Calculated properties

With PBE0, we obtain for Ca12Al14O33 (calcium aluminum oxide) (No. 82) (remark: the highest of several in any direction) a longitudinal optical phonon frequency at the Γ point of 935 1/cm.
With HSEsol, we obtain for monoclinic ZnWO4 (remark: the highest of several in any direction) a longitudinal optical phonon frequency at the Γ point of 937 1/cm.
Calculations on o-TbMnO3 with DFT-PBE (remark: the highest of several in any direction) yield a longitudinal optical phonon frequency at the Γ point of 656 1/cm.
Calculations on delafossite LaCuO2 (R-3m) with PBE+D3 (remark: the highest of several in any direction) yield a longitudinal optical phonon frequency at the Γ point of 682 1/cm.
Calculations on rhombohedral Bi2Te3 (R-3m) with revPBE (remark: it relaxed far from the starting structure; the highest of several in any direction) yield a longitudinal optical phonon frequency at the Γ point of 136 1/cm.
Calculations on spinel ZnCo2O4 with PBE0 (remark: the highest of several) yield a longitudinal optical phonon frequency at the Γ point of 750 1/cm.
With r2SCAN+D3, we obtain for 3R-CuInO2 (remark: the highest of several in any direction) a longitudinal optical phonon frequency at the Γ point of 724 1/cm.
With r2SCAN0, we obtain for wurtzite AlN (remark: the highest of several in any direction) a longitudinal optical phonon frequency at the Γ point of 955 1/cm. Measurements on it find a zone-centre LO phonon of 917 cm⁻¹ (wurtzite, E1, low temperature, first-order Raman scattering).